Calculated properties

In3GaSeS3 (Pm), neutral In vacancy (next to 1 In, 2 S and 1 Se), 32-atom cell by HSE → average outward breathing displacement of the defect's nearest neighbours 0.191 Å, largest displacement of a host atom 0.822 Å
tantalum niobium indium carbide TaNbInC (P6̄m2, #187), (112̄0) surface plane, 7.9 Å thick film by r²SCAN+SOC → electron work function 3.8 eV
Rh2O3(II)-type Ga₂O₃, (100) surface plane, 11.0 Å thick film by HISS → ionisation energy 8.1 eV
GaAl₂P₂As (Cm, #8), neutral phosphorus monovacancy (next to 2 Al and 2 Ga), supercell of 36 atoms by DD-RSH-CAM → calculated largest energy gap near the Fermi level 1.278 eV, calculated HOMO-LUMO gap 0.000 eV
Sc₂PTe₂ (R3̄m, #166), 2D slab, 2-layer slab by r²SCAN+D3(BJ) → cleaving energy 0.4 J/m^2
Sn₂Ge₅Se₂Te₅ (Cm, #8), antimony atom occupying a selenium lattice site (next to 6 Ge), 1 out of 6 by GGA-PBEsol (remark: doubtful) → energy of substitution 1.0 eV
yttrium zinc oxide Y₂ZnO₄ (C2/m, #12), cadmium atom occupying a zinc lattice site, 1 out of 4 by DD-RSH-CAM → calculated largest energy gap near the Fermi level 5.697 eV, calculated HOMO-LUMO gap 5.697 eV
Pd-Cu compound Pd₇Cu₂ (P3̄1m, #162), neutral palladium monovacancy (next to 6 Cu and 6 Pd), supercell of 27 atoms by HSE → DOS near EF (about ±0.4 eV) 0.817 states/eV per atom
Nb-Ni-Cu compound Nb₆NiCu (I4/mmm, #139), (100) surface plane, 11.6 Å thick film by HSE → DOS near EF (about ±0.2 eV) 0.809 states/eV per atom
Be3ZnTeS3 (R3m) by HSE → calculated band gap Eg 2.4 eV
Au-Ag-Al compound Au₅Ag₄Al (P4/mmm, #123), (110) surface plane, 4.2 Å thick film by GGA-PBEsol → electron work function 4.8 eV
Cs2ZnSi (Cmcm) by PET-MAD-S 1.6 (machine-learned potential) → V/N 38 A^3/atom
ordered Hf₀.₅Zr₁.₅N (Amm2, #38), (010) surface plane, 7.6 Å thick film by GGA-PBEsol → surface energy 2.3 J/m^2
Ti-Mo compound Ti₄Mo (P2₁/m, #11), (010) surface plane, 4.4 Å thick film by HSE → calculated band gap Eg 0.0 eV
CoCuSn4, (11-20) film, about 9 Å thick ({110} on the underlying cubic axes) by HSE → electron work function 4.3 eV
Y-Ru-Ni compound Y₂RuNi (P4/mmm, #123), (110) surface plane, 9.5 Å thick film by DFT-LDA (remark: doubtful: it includes the strain energy of another functional's geometry) → surface energy 1.8 J/m^2
Zn₆S₃Se₂Te (P3m1, #156) by HSE → lattice parameter a 3.985 Å, cell parameter along the c axis 19.57 Å
Hf2NbC3 (I4/mmm) by PET-OMAD-S (machine-learned potential) → lowest zone-center optical phonon frequency (negative if imaginary) 125.1 cm⁻¹
Zr4CoAg (P4/mcc), Hf substituting for Zr, 1 in 16 by SOGGA11 → energy of substitution 0.0 eV
Ta-Co-Cu compound TaCo₄Cu (F4̄3m, #216), gold atom occupying a copper lattice site, 1 out of 4 by r²SCAN → energy of substitution -0.3 eV
K2PbSnAs2 (P3m1), neutral As-on-Sn antisite, 24-atom cell by r²SCAN+rVV10 (remark: doubtful: the moment doesn't fit the electron count, so bands are partly filled on this k-mesh) → net magnetic moment of the simulation cell (spin only) 0.556 μB, largest single-site spin moment (m_max) 0.110 μB
barium zinc aluminum silicide BaZnAlSi₂ (I4̄m2, #119) by r²SCAN → formation enthalpy -0.3 eV/atom
magnesium telluride MgTe (P4₂/mnm, #136), (100) surface plane, 11.6 Å thick film by WC (remark: doubtful: it includes the strain energy of another functional's geometry) → surface energy 0.2 J/m^2
titanium zirconium molybdenum selenide Ti₂ZrMoSe₈ (C2/m, #12) by HSE → net magnetic moment μ 0.2 μB per atom
titanium selenide Ti₅Se₄ (I4/m, #87), tin atom occupying a titanium lattice site (7-fold site), 1 out of 15 by OFR2 → DOS near EF (about ±0.4 eV) 0.695 states/eV per atom
Ta3W2N5 (P-6m2), neutral N vacancy (site 1 of 3), 40-atom cell, from the pure elements by r²SCAN (remark: doubtful) → E_f 1.5 eV
VWC2 (Imm2) by GGA-PBEsol → DOS near EF (about ±0.4 eV) 0.661 states/eV per atom, formation energy referenced to the P6̄m2 phases of VC and WC 5.795 meV atom⁻¹
niobium tungsten rhenium selenide NbW₂ReSe₈ (Imm2, #44), neutral rhenium-on-tungsten antisite, 24 atoms per supercell, pure elements as reference by HSE06+D3(BJ) (remark: doubtful: it includes the strain energy of another functional's geometry) → E_f 1.5 eV
delafossite CuInO₂, nickel atom occupying an indium lattice site, 1 out of 7 by GGA-PBEsol → net magnetic moment of the simulation cell (spin only) 1 μB, largest single-site spin moment (m_max) 0.880 μB
BeTl₂SiTe₄ (I4̄2m, #121), (100) surface plane, 4.2 Å thick film by PET-OMat-S (machine-learned potential) → surface energy 0.2 J/m^2
ordered GaP₀.₆₂₅Sb₀.₃₇₅ (R3, #146), neutral phosphorus monovacancy (site 1 of 3), supercell of 32 atoms by r²SCAN → average outward breathing displacement of the defect's nearest neighbours 0.003 Å, largest displacement of a host atom 0.961 Å
Zr-Co-Cu compound ZrCoCu₂ (I4/mmm, #139), neutral boron interstitial defect, 36 atoms per supercell, pure elements as reference by HSE (remark: doubtful: it includes the strain energy of another functional's geometry) → E_f 1.1 eV